Computed values

formula; case; method; remark; result
SiF2I adsorbate on the Ni/Si-terminated NiSi(111) facet; -; rev-vdW-DF2; -; "Bader net charge Q_ads -0.09 e; change in work function due to adsorption of one adsorbate per 1.16 nm² 0.12 eV; harmonic ν_max of the adsorbate 857 cm-1"
MoI2 adsorbed on Si-terminated Mo5Si3(110); -; rev-vdW-DF2; -; "Bader net charge Q_ads -0.42 e; change in work function due to adsorption of one adsorbate per 1.01 nm² -0.51 eV; harmonic ν_max of the adsorbate 220 cm-1"
SiH2Cl2 on AlN(0001) terminated by a 3:1 mix of NH2 and NH3 on the top Al atoms; not dissociated, surface concentration 1.00E14 cm-2; r2SCAN+rVV10; the slab has an unscreened polarization field; "sum of the net atomic Bader charges over the adsorbate -0.01 e; VL shift upon adsorption -0.03 eV"
MeCHO adsorbed on W(110), with half a layer of O in threefold hollows (2×1); not dissociated, surface concentration 0.88E14 cm-2; r2SCAN+rVV10; -; "sum of the net atomic Bader charges over the adsorbate -0.85 e; adsorbate-induced work function change -0.19 eV"
SiHMe3 adsorbed on Si(111), with one H on each top Si atom; not dissociated, surface concentration 0.87E14 cm-2; r2SCAN+rVV10; -; "sum of the net atomic Bader charges over the adsorbate -0.01 e; VL shift upon adsorption 0.14 eV"
Ti(C2H5)CpCl2 adsorbed on Al-terminated γ-TiAl(110); -; rev-vdW-DF2; -; "Bader net charge Q_ads -1.86 e; change in work function due to adsorption of one adsorbate per 1.83 nm² -0.10 eV; harmonic ν_max of the adsorbate 3144 cm-1"
HCOOH on an a-SiO2 surface with an OH density of 4.1 nm⁻²; not dissociated, surface concentration 0.69E14 cm-2; r2SCAN+rVV10; "one small patch, and a learned potential made the glass; the surface is metastable, as it has a lower form"; "sum of the net atomic Bader charges over the adsorbate 0.01 e; VL shift upon adsorption 0.21 eV"
HCOOH adsorbed on the Rh(111) surface precovered with 4.0 × 10^14 C atoms/cm²; 1.01 nm² of surface per periodic cell; rev-vdW-DF2; -; "Bader net charge Q_ads 0.02 e; change in work function due to adsorption -0.70 eV; harmonic ν_max of the adsorbate 3014 cm-1"